DFT results

According to r²SCAN, a Ga atom (bonded to 4 O; 1.95 Å from the defect) at an O vacancy (charge +2; the missing O was bonded to 1 In and 2 Ga; nearest metals Ga at 2.0 Å, In at 2.4 Å, Ga at 2.6 Å, Zn at 2.6 Å and In at 3.2 Å) in amorphous In-Ga-Zn-O (In:Ga:Zn = 1:2:1) (remark: such values missed their lab check; a learned potential made the glass; includes a lasting rearrangement of the glass; the sign means little, as η is near 1) has a C_Q(⁷¹Ga) of -19.2 MHz and an electric-field-gradient (EFG) asymmetry η of 0.94. At the r²SCAN+rVV10//rev-vdW-DF2 level, the splitting of surface-bound CH3CH2I into surface-bound CH2CH2I and H on the ruthenium (0001) surface already carrying 1.9 ethylcyclopentadienyl ligands per square nanometer (cell cross-section 1.59 nm^2) (remark: the same calculation in rev-vdW-DF2 missed its lab check on clean surfaces' barriers; any barrier to entering the layer is left out; the saddle is mainly another motion than the bond's breaking; a reactant or product has no intact minimum; further bonds break past the saddle) shows an ETS − E(gas-phase reactant) of -1.29 eV. At the r²SCAN + Landauer transport level, the L12 Al3Sc(111) / CsCl-type RhAl(110) junction (layers listed bottom to top, 5:12 commensurate supercell, up to 1.5% strain, close-packed directions misaligned by 19° between successive crystals) (remark: this method missed its lab check on sharp joins of pure metals; an idealized interface) shows an area-specific resistance of 3.61 fΩ m², an average reflected fraction of electrons incident from the lower Al3Sc crystal of 67.6 %, a mean electron reflection probability for incidence from the upper RhAl of 58.7 % and a Landauer G/A of 0.1749 ×10¹⁵ S/m². At the LDA level, antipolar Pbca-Hf0.5Zr0.5O2 with 6.25% of the host cations replaced by gallium and 1.56% of the oxygen sites left vacant to compensate (+3% biaxial strain relative to the polar phase's (001) plane, lowest-energy orientation for this phase, one Hf15Zr15Ga2O63 SQS cell) (remark: not checked against measurements) shows a relative energy ΔE (vs. monoclinic film) of 84.8 meV per formula unit. At the ωB97M-V/SMD//B3LYP-D4 level, the first intermediate in the aqueous cleavage of the Si-N bond of SiF3-NHSiH3 (a cluster model of silicon nitride) by water (helped by acetic acid) (3 further explicit waters, etchant at 1 mol/L, associative path; at this point: adduct) shows a WBI of the Si–N bond to the leaving group of 0.80, a partial charge on the central Si from IAO population analysis of 1.98 e, a q_IAO(leaving N) of -1.20 e and a Si-O Wiberg bond order (new bond) of 0.56. At the PW6B95-D3(BJ)//ωB97X-D3(BJ) level, the exchange reaction CrO2Cl2(g) + Al(CH3)3(g) → CrO2(CH3)Cl(g) + Al(CH3)2Cl(g) (remark: not checked against measurements; a species has a lower, rearranged form) shows a ΔH_rxn at 298 K of -90.0 kJ/mol. According to r²SCAN, (Zn, Si)-codoped w-GaN with Zn on 4.17% and Si on 4.17% of cation sites (stress-free, single Ga44Zn2Si2N48 special quasirandom structure, collective polarization reversal through the hexagonal-BN-like intermediate) (remark: the same calculation in r2SCAN+rVV10 missed its lab check; real films switch at far lower fields) has an intrinsic coercive field for forward switching, from the steepest slope of the energy path of 40.2 MV/cm and an intrinsic coercive field from the maximum slope of the switching path, backward of 40.7 MV/cm. According to HSE06 ΔSCF on r²SCAN+rVV10 geometries, a surface Si atom (bonded to 3 Si, and to C of the adsorbate; 1.9 Å below the adsorbate-free surface's top heavy atom) beside reacted AlMe2Cl (split into CH3AlCl2 (with Cl from the slab, with no bond to the surface) and CH3 (on Si)) on (2×1)-reconstructed Si(100) surface with each dimer atom capped by one Cl (0.85 nm⁻² coverage) (remark: its lab check passed, but had no case like this; other products may be lower) has a Si 2p3/2 binding energy (referenced to the vacuum level of the adsorbate-free surface, calibrated to one measured line) of 105.28 eV and a Si 2p3/2 CLS relative to the substrate component of 0.21 eV.